HgBeS2 [I-42d] was studied in r2SCAN+rVV10, where its elongation of the equilibrium shape equals 1, its flatness of the equilibrium shape equals 1.05, its share of the equilibrium shape on its main form of face equals 66 %, its mean surface energy of the equilibrium shape equals 0.57 J/m², its formation energy of a 5 nm particle equals -0.609 eV per atom and its sphericity of the equilibrium shape equals 0.906.

tetragonal In$_4$BiTe$_3$ [I4/mmm] was studied in r2SCAN+rVV10, where its elongation of the equilibrium shape equals 1, its flatness of the equilibrium shape equals 1.04, its mean surface energy of the equilibrium shape equals 0.453 J/m², its formation energy of a 5 nm particle equals -0.204 eV per atom and its sphericity of the equilibrium shape equals 0.92.